Simulation summary

Calculations on alpha-quartz germanium dioxide (P3_121, trigonal) with PBE yield a calculated smallest direct gap of 3.173 eV. Experimentally, it has a band gap of 6.6 eV (hexagonal, quartz type).
With HSE06@PBE, we obtain for monoclinic Cd4S6Si (Cc, monoclinic) (+4.5% shear, axes [010] and [001]) a calculated smallest direct gap of 2.489 eV. Experimentally, unstrained Cd4S6Si (monoclinic, Cc) has a band gap of 2.75 eV.